Task: estimate the HISS result for cubic TiNbMnRu(110) surface (F-43m) (8.6 Å thick film) (remark: doubtful: it includes the strain energy of another functional's geometry).
Answer: surface energy γ 3.36 J/m2

Q: What does DFT-PBEsol give for cubic ScAu2Al(110) surface (Fm-3m) (9.2 Å thick film)?
A: The surface energy γ is 1.28 J/m2.

Q: What does PET-OMat-S (machine-learned potential) give for orthorhombic MnNi5Zn6(001) surface (Immm) (11.3 Å thick film)?
A: The surface energy γ is 1.50 J/m2.

Q: What does HISS give for tetragonal Pt8Ga(110) surface (I4/mmm) (11.7 Å thick film) (remark: doubtful: it includes the strain energy of another functional's geometry)?
A: The surface energy γ is 2.04 J/m2.

Q: What does DFT (r2SCAN) give for rhombohedral NaAgF2(010) surface (R-3m) (9.8 Å thick film)?
A: The surface energy γ is 0.34 J/m2.

Task: estimate the r2SCAN+rVV10 result for monoclinic AuO(001) surface (C2/c) (10.2 Å thick film) (remark: doubtful: it includes the strain energy of another functional's geometry).
Answer: surface energy γ 1.33 J/m2

Q: What does DFT (LDA) give for rhombohedral CsHSe(11-20) surface (R3m) (11.2 Å thick film)?
A: The surface energy γ is 0.21 J/m2.

Q: What does BLYP give for tetragonal ordered ZrIn0.5Al0.5(100) surface (I-4m2) (10.4 Å thick film) (remark: doubtful: it includes the strain energy of another functional's geometry)?
A: The surface energy γ is 1.09 J/m2.

Q: What does DFT-PBEsol give for tetragonal PdAl4Si(110) surface (I4_1/amd) (4.2 Å thick film)?
A: The surface energy γ is 1.22 J/m2.

Q: What does r2SCAN+rVV10 give for orthorhombic CoGa2(001) surface (Cmcm) (22.4 Å thick film)?
A: The surface energy γ is 1.78 J/m2.

Task: estimate the PET-OMAD-S (machine-learned potential) result for tetragonal Hf5N4(100) surface (I4/m) (10.6 Å thick film).
Answer: surface energy γ 2.11 J/m2

Task: estimate the r2SCAN+D3(BJ)+SOC result for the (100) surface of VMo (P4/nmm) (12.2 Å film) (remark: doubtful: it includes the strain energy of another functional's geometry).
Answer: surface energy γ 3.87 J/m2

Q: What does DFT-PBEsol give for monoclinic Sr5Ga2(001) surface (C2/c) (8.1 Å thick film)?
A: The surface energy γ is 0.57 J/m2.

Task: estimate the BLYP result for tetragonal Y2Zn2Al(100) surface (P4/mbm) (13.8 Å thick film) (remark: doubtful: it includes the strain energy of another functional's geometry).
Answer: surface energy γ 0.83 J/m2

Q: What does r2SCAN+rVV10 give for orthorhombic WTiO4(110) surface (Pmc2_1) (7.2 Å thick film) (remark: doubtful: it includes the strain energy of another functional's geometry)?
A: The surface energy γ is 0.70 J/m2.

Q: What does DFT-PBEsol give for tetragonal SrAuCuGe2(100) surface (I-4m2) (6.5 Å thick film)?
A: The surface energy γ is 1.00 J/m2.